{"compound": "tetragonal rutile tin(IV) oxide", "system": "Os-for-Sn substitution, charge +1, spin 3/2, about D2h symmetry, nucleus: Os with 6 O at 1.96 to 1.98 Å, part of the defect and with the most spin", "method": "HSE06 hybrid DFT", "remark": "transition-metal guests' couplings missed their lab check; much of the isotropic part may be the PAW potential's error; the PAW potential made test molecules' isotropic parts too large; the orbital term is left out, and may be large; the isotropic part lacks core polarization; in a test radical the isotropic part was over 25% off the all-electron value", "¹⁸⁹Os A-tensor principal component of least magnitude [MHz]": -293, "principal value of A(¹⁸⁹Os) of intermediate magnitude [MHz]": -299, "largest-magnitude principal value of the ¹⁸⁹Os hyperfine tensor [MHz]": -302}